crystal; system; method; remark; activation energy of the reverse reaction [eV]
clean silicon (001) 2×1 surface with SB steps of the rebonded type; reaction GeH4(g) → GeH3* + H* (dissociative adsorption) at two neighbouring rebonded atoms at a step's foot (bare Si and bare Si), periodic surface cell, 4.73 nm²; r2SCAN+rVV10; "this method missed its lab check on barriers; a structure isn't fully relaxed; the steps were kept buckled, though a level form with spins is lower in some methods"; 2.25